DFT results

Ba3Sc2ZrO9 in P-3m1, #164 / HSE06 (remark: without LO-TO splitting) / highest phonon wavenumber at q = 0 (without LO–TO splitting) 712 1/cm